Computed values

Q: What does r2SCAN meta-GGA give for Sb on In's site in amorphous In2O3 (mean over sites, Fermi level at the valence band's top, against rhombohedral Sb and tetragonal In) (remark: the same calculation in HSE06 failed its lab check; a learned potential made the glass)?
A: The formation energy E^f[X^q] at q = +2 is -2.22 eV and the formation energy E^f[X^q] at q = 0 is 1.56 eV.